When the gas-phase ion-pair formation e⁻ + SiCl3(OSiMe3) → SiCl3⁻ + OSiMe3⁺ (rearranged) + e⁻ is calculated with B2GP-PLYP-D3(BJ)//ωB97X-D3(BJ) (remark: not checked against measurements), the thermochemical threshold energy at 0 K is 8.99 eV.
We ran rev-vdW-DF2 on Ru(C2H5)Cp(CO)2 adsorbed on Ru(10-15) and found that its zero-point energy change on adsorption is -0.14 eV, its net Bader charge on the adsorbate is -1.11 e, its work function change on adsorption (one adsorbate per 1.69 nm²) is -0.24 eV and its highest harmonic wavenumber of the adsorbate is 3123 cm-1.
When an O atom (bonded to 2 In, 1 Ga and 1 Zn; 3.31 Å from the defect) at an O vacancy (charge +2; the missing O was bonded to 1 In, 1 Ga and 1 Zn; nearest metals Zn at 2.0 Å, Ga at 2.3 Å, In at 2.5 Å, Ga at 3.1 Å and Ga at 3.3 Å) in amorphous InGaZnO4 is calculated with HSE06 on r2SCAN geometries (remark: such values missed their lab check; a learned potential made the glass), the quadrupole coupling C_Q of ¹⁷O is 4.00 MHz.
We ran r2SCAN meta-GGA on interstitial H next to interstitial O in alpha-quartz SiO2 (P3221) (charge -1) and found that its Bader charge of O (mean over 2 atoms 2.7 Å from the defect's centre) is -1.61 e, its Bader charge of O (one atom 3.1 Å from the defect's centre) is -1.62 e, its Bader charge of O (mean over 2 atoms 3.3 Å from the defect's centre) is -1.62 e, its Bader charge of Si (one atom 3.4 Å from the defect's centre) is 3.23 e, its Bader charge of O (mean over 2 atoms 3.8 Å from the defect's centre) is -1.62 e and its Bader charge of Si (one atom 3.8 Å from the defect's centre) is 3.22 e.
We ran harmonic transition-state theory on rev-vdW-DF2 on N2H4* → NH2NH* + H* on Mo(110) already carrying 1.7 × 10¹⁴ (CH3)3CN/cm² (1.75 nm² cell) (remark: this method missed its lab check on clean surfaces' barriers) and found that its log10 of the forward rate constant in s⁻¹ (200 °C) is 8.9, its log10 of the forward rate constant in s⁻¹ (300 °C) is 9.6, its log10 of the forward rate constant in s⁻¹ (400 °C) is 10.1 and its log10 of the backward rate constant in s⁻¹ (300 °C, per site at unit coverages) is -2.9.
When one impact of a neutral 5 eV Cl atom on pristine monoclinic HfO2(-111) (incident along the normal, aimed at a point 0.1 Å from the highest Hf atom, on a line that passes 1.69 Å from O at the top and 0.10 Å from Hf 0.9 Å below the top, slab at 0 K, depths below the host's highest atom, negative above it) is calculated with r2SCAN molecular dynamics (remark: one trajectory, not a mean), the gain in potential energy (at 1.3 fs) is -0.09 eV, the gain in potential energy (at 13.2 fs) is -0.23 eV, the gain in potential energy (at 24.9 fs) is -0.59 eV, the gain in potential energy (at 36.2 fs) is -0.96 eV, the gain in potential energy (at 51 fs) is 3.76 eV and the gain in potential energy (at 53.2 fs) is 3.99 eV.
We ran r2SCAN+rVV10 on polar o-ZrO2 with 9.38% of the cations replaced by Ni and 4.69% of the O sites left vacant as compensation (stress-free, one quasi-random Zr29Ni3O61 cell) and found that its density is 5.867 g/cm³ and its effective polar phonon frequency is 265 cm-1.
We ran ωB97M-V/SMD//B3LYP-D4 on the second transition state in the aqueous cleavage of the Si-N bond of Si(OSiH3)(NH2)2-NHSiH3 (a cluster model of silicon oxynitride) by HF with H3O⁺ (3 further explicit waters, etchant at 1 mol/L, its parts already together, associative path; at this point: 2 H transfers) and found that its Si-N Wiberg bond order (bond to the leaving group) is 0.79, its intrinsic atomic orbital charge on the central Si is 1.80 e and its intrinsic atomic orbital charge on the leaving N is -1.18 e.
When Ta(NH3)Br* dissociation into TaBr* + NH3* on the nitrogen-terminated (10-11) surface of ε-TaN is calculated with RPBE//rev-vdW-DF2 (remark: the barrier may be too low, as DFT didn't follow the whole path; the saddle is mainly another motion than the bond's breaking), the activation barrier from the adsorbed reactant is 0.41 eV.
We ran r2SCAN + T-matrix and Boltzmann transport on Pt on Ga's site in beta-Ga2O3 (C2/m) (octahedral Ga site, charge +1, no free-carrier scattering, 1e20 defects/cm³) (remark: this method missed its lab check on dopants that give free carriers; the longest shear waves are probably too slow) and found that its mean phonon-defect scattering rate from the mass change alone (1 THz) is 0.31 ns⁻¹.
We ran r2SCAN meta-GGA on an O atom (neighbours Ga at 1.78 Å (which has 3 O), Ga at 1.82 Å (4 O); 2.78 Å from the defect) at an O vacancy holding two H (charge +1; as H2; the missing O was bonded to 2 Ga and 2 Zn; nearest metals Ga at 1.9 Å, Zn at 2.4 Å, Zn at 3.0 Å, Zn at 3.0 Å and Ga at 3.1 Å) in amorphous gallium-zinc oxide (1:1 Ga:Zn) (remark: not checked against measurements; a learned potential made the glass; this form is never the stable one in HSE06) and found that its isotropic ¹⁷O hyperfine coupling is -49.4 MHz, its principal ¹⁷O hyperfine value (smallest in size) is -39.3 MHz, its principal ¹⁷O hyperfine value (middle in size) is -39.9 MHz and its principal ¹⁷O hyperfine value (largest in size) is -68.9 MHz.
When the Σ33(225)[1-10] symmetric tilt GB in fcc Al is calculated with DFT (PBEsol) (remark: the same calculation in r2SCAN missed its lab check; a lower structure may exist; may depend on the cell's size), the grain boundary energy is 0.362 J/m².
When ZrO2 (Pca2₁) ((101) film at -1% biaxial strain) is calculated with r2SCAN+rVV10, the density is 6.105 g/cm³ and the effective polar phonon frequency is 315 cm-1.
When an O atom (bonded to 1 In and 2 Ga; 3.68 Å from the defect) at interstitial H (charge +1; as a hydroxyl; nearest metals Ga at 2.3 Å, Zn at 2.4 Å, Ga at 2.5 Å, Zn at 2.7 Å and Ga at 2.9 Å) in amorphous indium gallium zinc oxide with an atomic ratio of In:Ga:Zn = 1:2:1 is calculated with LAK on r2SCAN geometries (remark: such values missed their lab check; a learned potential made the glass), the quadrupole coupling C_Q of ¹⁷O is 5.41 MHz.
When tetrakis(dimethylamido)titanium adsorbed on clean W(110) surface (1.13 nm² cell) is calculated with r2SCAN+rVV10, the change in the cell's dipole moment on adsorption (positive if its positive end points outward) is 1.11 e Å, the change in work function on adsorption is -1.79 eV, the zero-point correction to the adsorption energy is 0.06 eV and the harmonic entropy of adsorption (250 °C, 1 bar) is -307 J/(mol K).
When near-interface regular Si–O bond, a-SiO2 on a-InGaZnO4 (0.1 Å into the amorphous InGaZnO4 from interface 2, total charge 0, reaction: Si-O + H2 → Si-H + H-O) is calculated with r2SCAN meta-GGA (remark: one path at one site in one model; an end point may not be fully relaxed; more than one step, with one saddle converged; not checked against measurements), the energy of the transition state relative to the neutral site alone and H2 in the gas is 2.06 eV.